Computed values

In3Se4 (R-3m), Be substituting for In (3-fold site), 1 in 12
functional: r2SCAN+D4
DOS within ~0.4 eV of EF: 0.163 states/eV per atom

trigonal intermetallic Hf₃Pt₂NiAl₃ (P31m), neutral Pt-on-Hf antisite defect (PtHf), supercell of 27 atoms
functional: DFT-r2SCAN
DOS within ~0.4 eV of EF: 0.432 states/eV per atom

Co2Zr3Ge4 (C2/m)
functional: DFT-PBEsol
DOS within ~0.4 eV of EF: 0.621 states/eV per atom

Ta4V3C7 (R-3m), P substituting for C (site 4 of 4), 4.76% P
functional: DFT-r2SCAN
DOS within ~0.4 eV of EF: 0.451 states/eV per atom

orthorhombic intermetallic SrMgGa (Pnma)
functional: DFT-HSE06
DOS within ~0.4 eV of EF: 0.527 states/eV per atom

tetragonal ordered ZrCuGe₀.₅Si₀.₅Sb (P-4m2), neutral Cu-on-Zr antisite defect (CuZr), supercell of 32 atoms
functional: DFT (LDA)
DOS within ~0.4 eV of EF: 0.319 states/eV per atom

Y5Rh2Au (Fmmm), neutral Rh vacancy, 32-atom cell
functional: optB88-vdW
DOS within ~0.4 eV of EF: 0.998 states/eV per atom

tetragonal intermetallic Ti₁₂PtIn₃ (P4/mmm), neutral Pt-on-In antisite defect (PtIn) (site 2 of 2), supercell of 32 atoms
functional: DFT (LDA)
DOS within ~0.4 eV of EF: 1.474 states/eV per atom

trigonal MoSi₇C₈ (P3m1), B substitutional on C (BC) (site 2 of 8), 4.17% B doping
functional: GFN1-xTB (tight binding)
DOS within ~0.4 eV of EF: 0.205 states/eV per atom

tetragonal palladium tin silicide Pd₅SnSi (P4/mmm), neutral Sn vacancy (VSn), supercell of 28 atoms
functional: SCAN+rVV10
DOS within ~0.4 eV of EF: 0.385 states/eV per atom

TiNbCN (P-6m2), P substituting for C (next to 5 Nb), 16.7% P
functional: DFT-HSE06
DOS within ~0.4 eV of EF: 0.352 states/eV per atom

orthorhombic intermetallic Nb₁₂Al₃Sn (Pmmm)
functional: optB88-vdW
DOS within ~0.4 eV of EF: 1.199 states/eV per atom

monoclinic intermetallic Sr₃Pt₇Au₂ (C2/m), In substitutional on Au (InAu), 1 out of 6
functional: DFT-r2SCAN
DOS within ~0.4 eV of EF: 0.488 states/eV per atom

BaRh6Ge4 (P-6m2)
functional: rev-vdW-DF2
DOS within ~0.4 eV of EF: 0.435 states/eV per atom

tetragonal Cu₂InBi₂Se₂O₄ (I4/mmm)
functional: rVV10
DOS within ~0.4 eV of EF: 0.275 states/eV per atom

monoclinic Cu₃SbTe₃S (Cm)
functional: GAM
DOS within ~0.4 eV of EF: 0.421 states/eV per atom

body-centered cubic Nb, substitutional Mn (MnNb), 1 out of 54
functional: DFT-HSE06
DOS within ~0.4 eV of EF: 1.098 states/eV per atom

rhombohedral intermetallic Hf₂V₃Rh (R-3m), Zr substitutional on Hf (Zr_Hf), 1 out of 8
functional: DFT-r2SCAN
remark: doubtful: the average over energy may be far from the value at the Fermi level itself, and can even change the other way
DOS within ~0.4 eV of EF: 0.805 states/eV per atom

cubic tantalum aluminum sulfide Ta₄AlS₈ (F-43m), vanadium substitutional on Ta, 25% V doping
functional: DFT (LDA)
DOS within ~0.4 eV of EF: 0.471 states/eV per atom

orthorhombic Cu₂GeTe₃ (Fdd2), neutral Te vacancy (VTe) (site 3 of 3), supercell of 24 atoms
functional: HSE03
DOS within ~0.4 eV of EF: 0.300 states/eV per atom

cubic intermetallic TiMo (Pm-3m)
functional: AM05
DOS within ~0.4 eV of EF: 1.470 states/eV per atom
ΔH_mix from the Im-3m end members Mo and Ti: -81.36 meV atom⁻¹

SrAu2Ge2 (Cmme)
functional: DFT-HSE06
DOS within ~0.4 eV of EF: 0.335 states/eV per atom

rhombohedral intermetallic V₂Mo₂Al₃ (R-3m)
functional: r2SCAN+D3(BJ)+SOC
DOS within ~0.4 eV of EF: 0.575 states/eV per atom

CdO (Fm-3m)
functional: WC
DOS within ~0.4 eV of EF: 0.312 states/eV per atom

rhombohedral intermetallic Mg₅Y (R32), neutral Y vacancy (VY), supercell of 24 atoms
functional: optB88-vdW
DOS within ~0.4 eV of EF: 0.631 states/eV per atom

cubic intermetallic MgLaRh₄ (F-43m), neutral La vacancy (VLa), supercell of 24 atoms
functional: SCAN+rVV10
DOS within ~0.4 eV of EF: 1.008 states/eV per atom

HfZr2NbTe8 (P-1)
functional: DFT-r2SCAN
DOS within ~0.4 eV of EF: 0.414 states/eV per atom

trigonal intermetallic La₂Zn₃Al₆ (P31m), Zr substitutional on La (ZrLa), 1 out of 6
functional: DFT-HSE06
DOS within ~0.4 eV of EF: 0.217 states/eV per atom

monoclinic calcium gallium germanide Ca₃Ga₂Ge₄ (C2/m)
functional: optB88-vdW
DOS within ~0.4 eV of EF: 0.217 states/eV per atom

monoclinic TaSn₃S₄Se₄ (P2/m)
functional: HSE12s
DOS within ~0.4 eV of EF: 0.144 states/eV per atom

orthorhombic Mg₂La₄IrRh₅Ga₈ (Fmm2)
functional: DFT-PBEsol
remark: doubtful: the cells may differ in a second way, such as a distortion that only some of them made, so their differences needn't come from the stated change
DOS within ~0.4 eV of EF: 0.685 states/eV per atom

CrB-type TaB
functional: LAK
DOS within ~0.4 eV of EF: 0.194 states/eV per atom